First-principles data

Formula & Space group & System & Functional & Remark & Result & experiment \\
\hline
orthorhombic Si$_{7}$C & #25 & - & SevenNet-0 (machine-learned potential) & - & volume 17.3 A^3/atom & - \\
Y3NiIn2Al3 & P-62m & - & MACE-MPA-0 (machine-learned potential) & without LO-TO splitting & top zone-centre optical mode 271 cm^-1 & - \\
CsBa2TlI6 & R3 & - & DFT (PBEsol) & - & Debye temperature from elastic wave velocities 69.73 K & - \\
In6ZnGeN8 & P-42m & - & DFT (PBEsol) & - & volume 14.4 A^3/atom & - \\
triclinic ordered Zn$_{0.8}$Cd$_{0.2}$S$_{0.6}$Te$_{0.4}$ & #1 & - & DFT (r2SCAN) & - & average distance from Cd to its 4 nearest neighbors 2.668 Å & - \\
monoclinic K$_{2}$ThIBr$_{5}$ & #8 & - & HSE06+D3(BJ) & - & electron effective mass m* 1.43 m_0 & - \\
orthorhombic RuGa$_{2}$ & #70 & at 4.5 GPa & revPBE0 & - & calculated E$_{g}$^dir 2.188 eV & - \\
tetragonal dizirconium silicide & #140 & - & r2SCAN+SOC & - & near-Fermi-level density of states (DOS, window half-width ≈ 0.2 eV) 0.464 states/eV per atom & - \\
L1₂-ordered Pt$_{3}$Ag & - & uniaxially strained by +1.6% along [001], zero transverse strain & WC & doubtful & near-Fermi-level density of states (DOS, window half-width ≈ 0.2 eV) 0.963 states/eV per atom & - \\
hexagonal ZrNiSb & #186 & - & DFT (r2SCAN) & - & enthalpy of formation -0.66 eV per atom & - \\
CuAu-ordered copper indium selenide & - & -3% isotropic strain within the (001) plane & B3LYP & doubtful: the run may have ended in a false, metastable or unconverged electronic or spin state & calculated energy gap 0.00 eV & unstrained CuInSe2 (tetragonal, I-42d): band gap = 1.01 eV (direct) \\
CuLi$_2$RbSe$_2$ & I4mm & - & SCAN+rVV10 & - & photon energy at which the absorption coefficient reaches 10 μm⁻¹ 3.486 eV; reflectivity R(λ = 589 nm) 14.74 %; refractive index at 589 nm 2.246; k (589 nm) 0.000; refractive index at 193 nm 1.588; k (193 nm) 1.484 & - \\
rhombohedral Au$_{2}$InPdSb$_{2}$ & #160 & - & rev-vdW-DF2 & doubtful: it includes the strain energy of another functional's geometry & enthalpy of formation 0.03 eV per atom & - \\
trigonal Cd$_{5}$HgSe$_{6}$ & #157 & - & DFT (r2SCAN) & without LO-TO splitting & top zone-centre optical mode 190 cm^-1 & - \\
tetragonal Nb$_{3}$Ru$_{4}$Ag & #139 & - & SevenNet-0 (machine-learned potential) & - & volume 16.1 A^3/atom & - \\
CdZn3S3Te & Cm & -1.5% uniaxial strain along [100] & WC & - & strain energy 0.977 meV per atom; σ (uniaxial, tension positive) -0.898 GPa & - \\
tetragonal Al$_{7}$PSb$_{6}$ & #119 & - & hybrid DFT (HSE06) & doubtful: it includes the strain energy of another functional's geometry & enthalpy of formation -0.32 eV per atom & - \\
WInO4 & Cmmm & +2% biaxial strain in the (001) plane & DFT (LDA) & - & volume 12.1 A^3/atom & - \\
rhombohedral PdNiO$_{2}$ & #166 & +0.5% isotropic strain within the (0001) plane & DFT (r2SCAN) & without LO-TO splitting & top zone-centre optical mode 628 cm^-1 & - \\
V2PdAuS4 & P-3m1 & - & PET-MAD-S 1.6 (machine-learned potential) & - & volume 16.4 A^3/atom & - \\
Ga4TeS3 & P3m1 & -2.25% biaxial strain in the (0001) plane, other dimensions held & PET-MAD-S 1.6+D3(BJ) (machine-learned potential) & - & strain energy 9.853 meV per atom; mean biaxial stress (tension positive) -3.162 GPa & - \\
SrCaPt3Zn & R3m & at 10 GPa & AM05 & - & near-Fermi-level density of states (DOS, window half-width ≈ 0.2 eV) 0.262 states/eV per atom & - \\
TiGeO4 & I-4m2 & -3% biaxial strain in the (001) plane, other dimensions held & DFT (r2SCAN) & - & strain energy 34.77 meV per atom; mean biaxial stress (tension positive) -17.68 GPa & - \\
Mg3ZnGe2O8 & R-3m & - & HLE17 & - & calculated energy gap 3.45 eV & - \\
Cu2GaBiO6 & R3 & - & SevenNet-0 (machine-learned potential) & without LO-TO splitting & top zone-centre optical mode 475 cm^-1 & - \\
cubic MnRh$_{2}$Ga & #225 & +1.5% strain applied along the [001] axis & hybrid DFT (HSE06) & without LO-TO splitting & top zone-centre optical mode 245 cm^-1 & - \\
GaAlBP3 & P3m1 & +1.5% biaxial strain in the (0001) plane & DFT (LDA) & - & calculated energy gap 0.98 eV & - \\
BaN$_2$Ti & P4/nmm & - & GAM & - & Debye temperature from elastic wave velocities 385.0 K & - \\
rhombohedral In$_{3}$Ga$_{4}$P$_{6}$As & #160 & -3% isotropic strain within the (0001) plane & r2SCAN+D3(BJ) & - & volume 21.6 A^3/atom & - \\
AgCuIn2Te4 & I-42m & +2% biaxial strain in the (001) plane & DFT (PBEsol) & - & lowest zone-center optical phonon frequency (negative if imaginary) 37.59 cm^-1 & - \\
WTiSi2C4 & P3m1 & - & SG4 & - & calculated energy gap 0.00 eV & - \\
tetragonal ZrNbBi & #139 & - & hybrid DFT (HSE06) & - & volume 22.1 A^3/atom & - \\